WRu2Ir (Cmcm) (wavelength: 633, thickness: 10) was studied in r2SCAN, from the optical spectrum, where its plasma frequency of the conduction electrons equals 4.87 eV.

Sm₁₈Si₄As₁₇ (P3̄m1, No. 164) (wavelength: 633, thickness: 10) was studied in r2SCAN, from the optical spectrum, where its plasma frequency of the conduction electrons equals 1.90 eV.